(101) face of alpha-cristobalite SiO2 with 2.4 O-bound trimethylsilyl groups and 2.4 OH groups per square nanometre, C atom (in a molecule with no bond to the surface; bonded to 3 H and C; one of 4 alike) of intact adsorbed Zr(NEtMe)4, areal coverage of 0.61 per square nanometer by r²SCAN ΔSCF on r²SCAN+rVV10 geometries (remark: its lab check passed, but had no case like this; one of several forms of this termination) → C 1s binding energy (referenced to the vacuum level of the adsorbate-free surface, calibrated to one measured line) 289.49 eV